First-principles data

LaVO4 in P4/nbm, (100) surface plane, t_film = 5.7 Å by r2SCAN -> conduction band minimum below the vacuum level 3.67 eV
CaV2O6 in C2/m, Ti-for-vanadium substitution, 1/6 substitution by HSE06 (remark: doubtful: it includes the strain energy of another functional's geometry) -> substitutional energy 0.83 eV
V5As3 in C2/c, P-for-As substitution (next to 2 As and 8 V), 1/12 substitution by PBEsol -> substitutional energy -1.27 eV
Ba2TiS3Se in Immm, (010) surface plane, t_film = 12.2 Å by r2SCAN -> conduction band minimum below the vacuum level 4.25 eV
Mo3RuIrPt in Amm2, neutral Ru on the Pt site (site 1 of 2), supercell of 36 atoms by PBEsol -> average DOS within approximately ±0.4 eV of the Fermi level 0.799 states/eV per atom
BaCrO4 in Pnma, (100) surface plane, t_film = 4.5 Å by r2SCAN+rVV10+SOC (remark: doubtful: it includes the strain energy of another functional's geometry) -> E_surf 0.55 J/m2
SnSbAs2 in R3m by HSE06 (remark: doubtful: it includes the strain energy of another functional's geometry) -> heat of formation 0.08 eV atom⁻¹
CaMgZn2Al in I-4m2, (100) surface plane, t_film = 12.6 Å by MVS -> average DOS within approximately ±0.2 eV of the Fermi level 0.533 states/eV per atom
Ta3Si5C8 in Pm, Al-for-Si substitution (site 4 of 5), 1/10 substitution by HSE06 -> substitutional energy -0.76 eV
ordered Ge0.625Si0.375 in Pm, neutral Si on the Ge site (site 5 of 5), in the germanium-rich limit, using a cell of 32 atoms by HSE06 (remark: doubtful: it includes the strain energy of another functional's geometry) -> defect formation enthalpy ΔH_f -0.10 eV
ordered TiPtS0.5Se3.5 in P3m1, neutral vacancy on the Pt sublattice (site 2 of 2), supercell size: 36 atoms, reference: pure elements by optB88-vdW (remark: doubtful: it includes the strain energy of another functional's geometry) -> defect formation enthalpy ΔH_f 2.98 eV
ordered HfTaS1.5Se2.5 in Pm, sheet, 2-layer slab by rev-vdW-DF2 (remark: doubtful) -> work function Φ 5.33 eV